Crystal; Symmetry; Case; Theory; Remark; ΔE_seg (site adjacent to the fault plane, nearest position, negative = segregation favored) [eV]; ΔE_seg (most favorable site near the fault, negative = segregation favored) [eV]
ZrN; #225; substitutional Mg on the Zr site at the coherent (111) twin boundary with the mirror plane on the cation layer; RPBE on r²SCAN geometries; "not checked against measurements; the reference site may not be converged"; 0.829; -0.046